tetragonal Y2CoAl4Ge2 (101) (space group I4/mmm), film 8.0 angstroms in thickness | LDA | DOS within ~0.2 eV of EF: 0.631 states/eV per atom
orthorhombic Ag7Cu3 (010) (space group Amm2), film 7.9 angstroms in thickness | BEEF-vdW | DOS within ~0.2 eV of EF: 0.257 states/eV per atom